Calculated properties

near-interface N–H complex (N on the Si site) in Si4O5N2/Si(001), depth in Si = 7.3 Å, relative to interface 1 by DFT (r2SCAN) (remark: one site in one model; the passivant doesn't stay bonded at the defect; this method missed its lab check) → relaxed Si-H bond length, charge 0 1.473 angstrom, harmonic Si-H stretch wavenumber, charge state 0 2259 cm^-1, anharmonic silicon-hydrogen stretching wavenumber, charge 0 2166 cm^-1, harmonic Si–D stretching frequency, charge state 0 1625 cm^-1, ν_anh(Si-D), charge 0 1578 cm^-1
regular Si-Si bond with added H and F near the interface of SiO2 on Si0.75Ge0.25(001) strained to Si, Si0.75Ge0.25 side of interface 1, d = 1.6 Å by DFT (r2SCAN) (remark: one site in one model; its depth differs with its charge; this method missed its lab check) → relaxed Si-H bond length, charge 0 1.492 angstrom, harmonic Si-H stretch wavenumber, charge state 0 2140 cm^-1, anharmonic silicon-hydrogen stretching wavenumber, charge 0 2060 cm^-1, harmonic Si–D stretching frequency, charge state 0 1540 cm^-1, ν_anh(Si-D), charge 0 1498 cm^-1
O vacancy with added 2 H near the interface of HfO2/SiO2 on Si(001) (model 2), interface 1 (SiO2 on the upper Si(001) face), 0.0 Å into the Si by DFT (r2SCAN) (remark: one site in one model; this method missed its lab check) → relaxed Si-H bond length, charge 0 1.489 angstrom, harmonic Si-H stretch wavenumber, charge state 0 2154 cm^-1, anharmonic silicon-hydrogen stretching wavenumber, charge 0 2074 cm^-1, harmonic Si–D stretching frequency, charge state 0 1550 cm^-1, ν_anh(Si-D), charge 0 1508 cm^-1
H-decorated V_N near the interface between SiO2 and GaN(1-100), GaN side of interface 1, d = 0.5 Å by DFT (r2SCAN) (remark: one site in one model; its depth differs with its charge; this method missed its lab check) → relaxed Si-H bond length, charge +2 1.440 angstrom, harmonic Si-H stretch wavenumber, charge state +2 2517 cm^-1, anharmonic silicon-hydrogen stretching wavenumber, charge +2 2478 cm^-1, harmonic Si–D stretching frequency, charge state +2 1811 cm^-1, ν_anh(Si-D), charge +2 1790 cm^-1